DFT results

hexagonal TiSe$_2$ (titanium diselenide) (space group P6$_3$mc, no. 186), under 3 GPa
functional: rev-vdW-DF2
remark: doubtful: the average over energy may be far from the value at the Fermi level itself, and can even change the other way
electronic DOS in a window of about ±0.2 eV centered on the Fermi energy: 0.357 states/eV per atom

triclinic C$_4$H$_8$N$_{10}$O$_8$ (space group P$\bar{1}$, no. 2), under 1.5 GPa
functional: r2SCAN+rVV10
remark: doubtful
effective mass of electrons: 4.21 m₀